Calculated properties

r2SCAN+rVV10 gives Ru3Ir (Imm2) a DOS within ~0.2 eV of E_F of 0.756 states/eV per atom and a ⟨v_F⟩ of 6.307 10⁵ m/s.
DFT-r2SCAN gives tetragonal Ni6SbS2 (I4mm) a formation energy per atom of -0.25 eV per atom.
DFT-PBE predicts that AuCuSnBi (P3m1) (+2% biaxial strain in the (11-20) plane) has a DOS within ~0.2 eV of E_F of 0.441 states/eV per atom, a ⟨v_F⟩ of 7.961 10⁵ m/s, a strain energy per atom of 4.666 meV/atom and a mean in-plane stress σ_∥ (positive = tensile) of 1.573 GPa.
mBJ gives monoclinic Ga3InAlN5 (Cm) (remark: doubtful) a directional harmonic mean hole mass ⟨1/m_h*⟩⁻¹ of 0.738 m₀.
PET-OMat-S (machine-learned potential) predicts that rhombohedral AlBAs2 (R3m) has an atomic volume of 18.7 Å³ per atom.
PBE+U predicts that tetragonal NaTl2MnF6 (I4/mmm) has an atomic volume of 16.1 Å³ per atom.
DFT-PBE predicts that a 2D form of Hf2ZrSe6 (biaxial in-plane strain ε = -1.5%) has an ionization potential of 5.21 eV.
DFT-r2SCAN predicts that monoclinic WSiC2 (Cm) (biaxially strained by -2.4% in the (001) plane) has a cell parameter a of 14.00 angstrom, a unit-cell edge length b of 3.036 angstrom, a c of 6.485 angstrom, a calculated density of 8.721 g/cm^3, a ⟨d_NN⟩ of 1.887 angstrom and a d_min(Si–first shell) of 1.824 angstrom.
DFT-PBEsol gives orthorhombic BaSrTi2O6 (Imm2) (biaxially strained by +1.5% in the (001) plane) a strain energy per atom of 5.938 meV/atom and a mean in-plane stress σ_∥ (positive = tensile) of 5.079 GPa.
LAK predicts that monoclinic Pt3NiSi4 (Pm) has a DOS within ~0.2 eV of E_F of 0.254 states/eV per atom.
DFT-r2SCAN gives rhombohedral Ni3SnPbS2 (R-3m) a DOS within ~0.2 eV of E_F of 0.509 states/eV per atom.
DFT-PBEsol predicts that rhombohedral Al8C4S3O (R3m) (biaxially strained by +1% in the (0001) plane) has a strain energy per atom of 2.562 meV/atom and a mean in-plane stress σ_∥ (positive = tensile) of 2.881 GPa.
SCAN gives MoSiC2 (P3m1) (+3% uniaxial strain along [0001]) a theoretical band gap of 0.00 eV.
vdW-DF predicts that monoclinic SnMoS4 (P2/m) has a DOS within ~0.2 eV of E_F of 0.366 states/eV per atom.
DFT-PBEsol predicts that orthorhombic Os2Al3C (Pmn2_1) (at 8 GPa) has a theoretical band gap of 0.00 eV.
DFT-PBEsol predicts that monoclinic Hg2SSe (Cm) has a lowest zone-center optical phonon frequency (negative if imaginary) of 19.93 cm-1.
revTPSS predicts that rhombohedral BiFeO3 (R3m) has an average electron effective mass of 1.44 m₀.
SevenNet-0 (machine-learned potential) gives antiperovskite Cr3GaN (-3.6% biaxial (001) strain at constant perpendicular cell length) a lowest zone-center optical phonon frequency (negative if imaginary) of -56.09 cm-1.
DFT-PBE gives rhombohedral Cs6OBr4 (R-3c) (biaxially strained by -1.6% in the (0001) plane) an atomic volume of 44.3 Å³ per atom.
PET-OMat-S (machine-learned potential) gives trigonal Mg6SSe4Te (P3m1) an atomic volume of 27.4 Å³ per atom.
vdW-DF-C09 gives hexagonal Nb2S3Se (P-6m2) (P3m1-type order, 15% pairs of dissimilar atoms) a theoretical band gap of 0.00 eV.
DFT-PBE gives tetragonal CsGeI3 (P4/mbm) an average electron effective mass of 0.12 m₀.
PET-MAD-S 1.6+D3(BJ) (machine-learned potential) predicts that hexagonal Al2NP (P-6m2) (remark: doubtful: it relaxed to a cell whose proportions differ from the given one's by over 8%; without LO-TO splitting) has a maximum zone-center phonon frequency (no LO-TO splitting) of 782 cm-1.
DFT-PBEsol predicts that monoclinic Al7P6As (Cm) has an atomic volume of 20.8 Å³ per atom.
SevenNet-l3i5 (machine-learned potential) predicts that hexagonal TiMo2C3 (P-6m2) (biaxially strained by +4.5% in the (0001) plane) has a strain energy per atom of 78.43 meV/atom and a mean in-plane stress σ_∥ (positive = tensile) of 24.80 GPa.
DFT-r2SCAN predicts that cubic V2MoRu (Fm-3m) (at 3 GPa) has an atomic volume of 13.7 Å³ per atom.
SevenNet-l3i5 (machine-learned potential) predicts that LiPdGa2 (Pm-3m) has a formation energy per atom of -0.49 eV per atom.
DFT-PBEsol gives trigonal Ga2PAs (P3m1) an atomic volume of 21.8 Å³ per atom.
HSE06@PBE gives GeSiO4 (Cmmm) (+2% biaxial strain in the (001) plane, other dimensions held) a theoretical band gap of 4.57 eV.
PBE+D3(BJ) gives TlGaSeTe (R3m) (+3.6% shear strain between [1-100] and [0001]) a strain energy per atom of 1.878 meV/atom and a σ_shear of 0.589 GPa.
rSCAN predicts that rhombohedral ScGaAl2O6 (R3) has a theoretical band gap of 5.35 eV.
DFT-r2SCAN predicts that monoclinic Cd2Bi2S4IBr (Cm) has a d_min(Cd–first shell) of 2.615 angstrom and a longest Cd bond length in the first coordination shell of 2.955 angstrom.